Task: estimate the DFT-r2SCAN result for cubic Y2ZnSe4 (Fd-3m, #227).
Answer: cell volume per atom 26.9 Å³/atom

Task: estimate the DFT-r2SCAN result for β-FeSi2.
Answer: elastic shear modulus 147 GPa and Young's modulus of elasticity 354 GPa
In the lab, it shows a Young's modulus of 205 GPa.

Task: estimate the DFT-r2SCAN result for the (112) surface of CuAu-ordered InAlAs2 (P-4m2) (remark: on (112), with the saddle 0.41 eV below the gas).
Answer: r2SCAN NH3(g) dissociative chemisorption barrier 0.00 eV

Task: estimate the r2SCAN+U result for monoclinic K6Co2O7 (P21/c, #14).
Answer: elastic shear modulus 19 GPa and Young's modulus of elasticity 49 GPa

Q: What does DFT-r2SCAN give for the (001) surface plane of monoclinic Mg17AuAl11 (Cm, #8)?
A: The ΔE_ads of undissociated NH3 at the r²SCAN level is -0.88 eV.

Q: What does DFT-r2SCAN give for trigonal PdAl35N36 (P3m1, #156)?
A: The E_f is -1.53 eV/atom.

Q: What does r2SCAN+U give for monoclinic Li2CuCo2O6 (C2/m, #12)?
A: The cell volume per atom is 9.0 Å³/atom.

Q: What does HSE06 (on a learned potential's structures, which DFT didn't relax again where its forces were small, with any size correction from that potential's own relaxations, and in HSE06's lattice) give for M'-type YTaO4?
A: The copper interstitial migration energy along the most favorable pathway (HSE06) is 0.595 eV.

Q: What does DFT-r2SCAN give for tetragonal SrPt2InGe (P4/nmm, #129)?
A: The cell volume per atom is 21.2 Å³/atom.

Q: What does DFT-r2SCAN give for orthorhombic SrNiAl4 (Pmma, #51)?
A: The mean E_vac for a set of vacancies is 1.07 eV.

Task: estimate the r2SCAN, against HSE06's band edges result for Li on Al's site in CuZn2AlTe4 (I-42m).
Answer: acceptor ionization energy 0.11 eV and deepest defect level measured from the nearest band edge 0.40 eV

Q: What does DFT-r2SCAN give for monoclinic CrSi23O48 (C2, #5)?
A: The density ρ is 2.66 g/cc, the energy above the lowest-energy combination of other phases is 18 meV per atom and the atomization energy per atom is 6.40 eV/atom.

Task: estimate the DFT-PBEsol result for monoclinic Ta2Mo2C3 (C2/m, #12).
Answer: density ρ 11.94 g/cc, energy above the lowest-energy combination of other phases 39 meV per atom and N(EF) 0.41 per eV per atom

Q: What does DFT-PBEsol give for Ta3W2 (I4/mmm)?
A: The magnetic moment is 0.00 μ_B/atom.

Q: What does DFT-r2SCAN give for orthorhombic K2SnO3 (Pnma, #62)?
A: The magnetic moment is 0.00 μ_B/atom.

Task: estimate the r2SCAN+U+rVV10 result for monoclinic NiTeO4 (P21/c, #14).
Answer: cell volume per atom 10.9 Å³/atom